Computed values

bixbyite Y2O3, H–H defect pair (H_i–H_i), charge -1, spin 1/2, about C3 symmetry, nucleus: Y with 6 O at 2.26 to 2.32 Å and 1 H at 2.46 Å, 2.46 Å from the atom with the most spin, mean of 3 alike; DFT-HSE06 (remark: this charge is never the stable one); net spin on the atom (in its Voronoi cell) -0.003 electrons; net s spin on the atom (in its PAW sphere) -0.002 electrons; net p spin on the atom (in its PAW sphere) -0.003 electrons; net d spin on the atom (in its PAW sphere) -0.003 electrons; net f spin on the atom (in its PAW sphere) 0.003 electrons
amorphous Al2O3 with 7.2 OH per nm², C atom (bonded to 3 H and C; one of 2 alike) of intact adsorbed iPrOH, coverage 0.90 per nm²; r2SCAN ΔSCF on r2SCAN+rVV10 geometries (remark: not checked against measurements; one small patch, and a learned potential made the glass; the surface is metastable, as it has a lower form); core-level C 1s binding-energy shift (relative to C bonded to 3 H and C in gaseous iPrOH, a mean over 2 such atoms) 0.05 eV; initial-state part of the C 1s shift (relative to C bonded to 3 H and C in gaseous iPrOH, a mean over 2 such atoms) 0.94 eV; final-state (screening) part of the C 1s shift (relative to C bonded to 3 H and C in gaseous iPrOH, a mean over 2 such atoms) -0.89 eV